A Ga atom (bonded to 3 N at 1.86 to 1.87 Å; 3.2 Å from the defect's centre; 1.4 Å into the GaN from the interface at the Ga face (0001) of GaN) at an O vacancy with added 2 H (charge +4; 1.7 Å into the amorphous Al2O3 from the interface at the Ga face (0001) of GaN) in a stack of Al2O3/GaN(0001) interface was studied in hybrid DFT (HSE06) (remark: one small model of the interface; the glass has partly ordered; includes a wider rearrangement of the stack; the passivant doesn't stay bonded at the defect), where its intrinsic-atomic-orbital (IAO) charge of Ga (ground state) equals 0.92 e.

Within ωB97M-V/SMD//B3LYP-D4, the formation of Si(OH)4 and SnF3Cl from HCl and SnF3(OSi(OH)3) in an aqueous medium (in pure water, 1 M undissociated molecules, continuum solvation only) (remark: checked against only a few measurements) is found to have a Gibbs energy of reaction at 25 °C of -53.2 kJ/mol and an electronic energy of reaction of -48.6 kJ/mol.